Q: What does DFT (r2SCAN) give for a neutral V_In center (6-fold site) in CdZnIn4O8 [R3m] (28-atom cell)?
A: The net spin magnetic moment per cell is 3 Bohr magnetons and the maximum local spin moment is 0.762 Bohr magnetons.

Task: estimate the r²SCAN+rVV10 result for Si substituting for Li in LiLa2FeO6 [R-3] (1 in 4) (remark: not the ground state).
Answer: net spin magnetic moment per cell 15 Bohr magnetons and maximum local spin moment 3.183 Bohr magnetons

Task: estimate the DFT (r2SCAN) result for a neutral Al vacancy in Sr2RuAlO6 [Fm-3m] (40-atom cell) (remark: not the ground state; doubtful: the moment doesn't fit the electron count, so bands are partly filled on this k-mesh).
Answer: net spin magnetic moment per cell 3.366 Bohr magnetons and maximum local spin moment 1.717 Bohr magnetons

Task: estimate the DFT (r2SCAN) result for an Au_Hg center (site 2 of 2) in CuHg2AlS4 [I-4] (1 in 10).
Answer: net spin magnetic moment per cell 0.998 Bohr magnetons and maximum local spin moment 0.161 Bohr magnetons

Q: What does DFT (r2SCAN) give for N substituting for O (next to 2 H) in H2FePO5 [C2/c] (10% N) (remark: not the ground state)?
A: The net spin magnetic moment per cell is 9 Bohr magnetons and the maximum local spin moment is 3.828 Bohr magnetons.

Task: estimate the DFT (r2SCAN) result for a Si_N center (site 2 of 3) in Zn3MoN4 [Pmn21] (1 in 16).
Answer: net spin magnetic moment per cell 1 Bohr magnetons and maximum local spin moment 0.231 Bohr magnetons

Q: What does DSH give for a Mo_Se center in trigonal Se [P3121] (3.7% Mo) (remark: doubtful)?
A: The net spin magnetic moment per cell is 2 Bohr magnetons and the maximum local spin moment is 1.786 Bohr magnetons.

Q: What does HISS give for a neutral Ta vacancy in EuTaO4 [C2/c] (24-atom cell)?
A: The net spin magnetic moment per cell is 19 Bohr magnetons and the maximum local spin moment is 5.921 Bohr magnetons.

Q: What does DFT (PBEsol) give for a Ti_Nb center in Nb4Co5Sb5 [I-4] (1 in 8) (remark: doubtful)?
A: The net spin magnetic moment per cell is 0.300 Bohr magnetons and the maximum local spin moment is 0.032 Bohr magnetons.

Q: What does DFT (r2SCAN) give for a W_Zr center in cubic BaZrO3 [Pm-3m] (1 in 8)?
A: The net spin magnetic moment per cell is 2 Bohr magnetons.

Q: What does SOGGA give for a Se_Si center (site 1 of 3) in open-framework Si (Si24) (1 in 36) (remark: doubtful)?
A: The net spin magnetic moment per cell is 0.464 Bohr magnetons and the maximum local spin moment is 0.033 Bohr magnetons.

Q: What does DFT (r2SCAN) give for a H_O center (4-fold site) in orthorhombic YVO3 (1 in 24)?
A: The net spin magnetic moment per cell is 17 Bohr magnetons and the maximum local spin moment is 1.774 Bohr magnetons.